Computed values

## beryllium oxide (No. 87)
r²SCAN results
heat of formation: -2.9 eV per atom
experiment: BeO (P63mc): formation enthalpy = -609.4 kJ/mol (298 K)

## Rh3SnTe5 (No. 10)
r²SCAN results
heat of formation: -0.5 eV per atom

## MgMn2(PO4)2F2 (No. 2)
r²SCAN+U results
heat of formation: -2.6 eV per atom

## CeGaSn2Cl8 (No. 2)
r²SCAN+U results
heat of formation: -1.5 eV per atom

## LaAu3Si (No. 107)
r²SCAN results
heat of formation: -0.7 eV per atom

## C12H16CoN2O8 (No. 44)
r²SCAN+rVV10 results
heat of formation: -0.5 eV per atom

## USb (Pm-3m)
r²SCAN+rVV10 results
heat of formation: -0.5 eV per atom
experiment: USb (Fm-3m): formation enthalpy = -138.5 kJ/mol (298.15 K, direct reaction calorimetry)

## ordered Cs1.5K0.5CuCl3 (No. 164)
r²SCAN+rVV10 results
heat of formation: -1.7 eV per atom